Computed values

| Crystal | Symmetry | Case | Functional | Result |
|---|---|---|---|---|
| GeSi3C3Sn | R3m | -0.5% uniaxial strain along [1-100] | PET-OMAD-S (machine-learned potential) | volume 14 Å³ per atom |
| AlCoPtNi | Pmmm | +2% uniaxial strain along [001], other dimensions held | PBEsol | magnetic moment 0.5 μB per atom |
| anatase (titanium dioxide) | - | -2% biaxial strain parallel to (110) | PBEsol | strain normal to the (110) plane 2.190 % |
| orthorhombic Al₄AsSb₃ | #65 | external pressure of 4 GPa | PBEsol | density of states within about 0.2 eV of the Fermi level 0.439 states/eV per atom |